Simulation summary

G0W0@ωB97X-D3(BJ)//ωB97X-D3(BJ) predicts that gaseous GaCl2(NH2) (name: amidodichlorogallium) (remark: not checked against measurements) has a binding energy of occupied level 8, counted from the highest, with levels of like energy grouped of 17.3 eV, a binding energy of occupied level 9, counted from the highest, with levels of like energy grouped of 24.7 eV, a binding energy of occupied level 10, counted from the highest, with levels of like energy grouped of 25.3 eV, a binding energy of occupied level 11, counted from the highest, with levels of like energy grouped of 26.4 eV, a binding energy of occupied level 12, counted from the highest, with levels of like energy grouped of 27.6 eV and a binding energy of occupied level 13, counted from the highest, with levels of like energy grouped of 27.7 eV.